[PBE] orthorhombic Mn₃CoNi₄ in Cmmm (remark: doubtful): density of states within about 0.2 eV of the Fermi energy = 0.866 states/eV per atom, DOS spin polarization near E_F = -33.75 %
[TPSS] monoclinic Ir₂Ni₂SiGe₃ in Pm, under 8 GPa (remark: doubtful: the k-mesh, or the interpolation on it, may be too coarse): density of states within about 0.2 eV of the Fermi energy = 0.332 states/eV per atom
[rev-vdW-DF2] monoclinic Cd₂Si₂As₃I₃ in Cm (remark: doubtful): density of states within about 0.2 eV of the Fermi energy = 0.207 states/eV per atom
[LDA] trigonal PbGeI₆ in P312: density of states within about 0.2 eV of the Fermi energy = 0.832 states/eV per atom
[RPBE] orthorhombic Ni₃Cu₃Sn₂ in Amm2, biaxial ε_∥ = -2.4%, (100) plane: density of states within about 0.2 eV of the Fermi energy = 0.548 states/eV per atom
[PBE] trigonal InNbCSn in P3m1, under 0.5 GPa: density of states within about 0.2 eV of the Fermi energy = 0.476 states/eV per atom, ⟨v_F⟩ = 3.557 10⁵ m/s
[PW91] rutile vanadium dioxide, uniaxially strained by -2% along [001]: density of states within about 0.2 eV of the Fermi energy = 0.500 states/eV per atom, DOS spin polarization near E_F = 79.18 %, maximum local spin moment = 0.884 μB
[PBEsol] TaNbCo6 in P4/mmm, -0.8% biaxial strain in the (001) plane: density of states within about 0.2 eV of the Fermi energy = 0.959 states/eV per atom, strain energy per atom = 2.148 meV per atom, half-trace of the in-plane stress tensor (compression negative) = -3.540 GPa
[SCAN] tetragonal Si₅C₃Ge₂ in I-4m2, biaxial ε_∥ = -1.6%, (001) plane: density of states within about 0.2 eV of the Fermi energy = 0.217 states/eV per atom
[WC] niobium diselenide, 2D sheet, +2% uniaxial strain along the shortest lattice vector: density of states within about 0.2 eV of the Fermi energy = 0.691 states/eV per atom
[PBEsol] Cu3Au-type MnPd₃: density of states within about 0.2 eV of the Fermi energy = 0.968 states/eV per atom, ⟨v_F⟩ = 3.352 10⁵ m/s, DOS spin polarization near E_F = -6.01 %, maximum local spin moment = 3.852 μB [measured: MnPd3 (long-period Cu3Au-type superlattice, I4/mmm): ordered moment 4.1 μB (powder, for Mn, neutron diffraction)]
[r2SCAN] tetragonal Rh₃Ag₃Sb₂ in P4mm, fixed Co₃Ag₃Sb₂ cell: density of states within about 0.2 eV of the Fermi energy = 0.504 states/eV per atom
[PBEsol] rhombohedral HfZrSe₄ in R-3m, biaxial ε_∥ = -1.5%, (0001) plane: density of states within about 0.2 eV of the Fermi energy = 0.393 states/eV per atom, strain energy per atom = 7.170 meV per atom, half-trace of the in-plane stress tensor (compression negative) = -3.583 GPa
[r2SCAN] PbSi3C3Sn in P3m1: density of states within about 0.2 eV of the Fermi energy = 0.187 states/eV per atom
[MS2] cinnabar-phase HgSe in P3121: density of states within about 0.2 eV of the Fermi energy = 0.385 states/eV per atom
[rev-vdW-DF2] cubic ScHfMn₄ in F-43m: density of states within about 0.2 eV of the Fermi energy = 1.236 states/eV per atom, DOS spin polarization near E_F = 39.74 %, maximum local spin moment = 0.518 μB